Calculated properties

Ti3SiN [#63], (130) slab / r2SCAN+rVV10 / work function φ: 4.11 eV
MgCdGa [#62], (101) slab / r2SCAN+rVV10 / work function φ: 3.75 eV
PbVO(P2O7) [#19] / r2SCAN+U / D_calc: 4.86 g/cm^3 / E_compound − E_competing phases: 7 meV atom⁻¹
Bi2MgS4 [#227], H_{i} defect / the study of a defect (r2SCAN+rVV10, against HSE06's band edges) / energy of formation of the defect with the Fermi energy at the gap centre, in the growth limit that favours it: 1.09 eV
GdAgGe [#189], (10-11) slab / r2SCAN meta-GGA / surface energy: 1.28 J m-2
MAX-phase niobium gallium carbide / r2SCAN, at 300 K with vibrations / mean atomic volume at T = 300 K (r²SCAN, lattice vibrations included): 14.57 A^3/atom
Nb3S4 [#176], (10-10) slab / BEEF-vdW, on RPBE's structures / E_ads(H) from BEEF-vdW: -0.86 eV / ΔE_CO* (BEEF-vdW): -1.97 eV / ΔΔE_ads(H − CO) from DFT with BEEF-vdW: 1.10 eV
Hf2ZrAs [#63], (112) slab / r2SCAN meta-GGA / surface energy: 1.89 J m-2
ZrPt4Ga6 [P-6m2] / r2SCAN meta-GGA / modulus of rigidity: 32 GPa / modulus of elasticity: 91 GPa
InSiSe3 [#148] / HSE06 hybrid DFT / calculated bandgap: 1.55 eV
SrCu2O2 [#141], (100) slab / r2SCAN meta-GGA / VBM depth below vacuum: 3.79 eV
AgIn3Sb2Te2 [#115], (114) slab, slab: large / the study of adsorption in HSE06 (starting from r2SCAN+rVV10's structures) / ΔE_H* (HSE06): 0.71 eV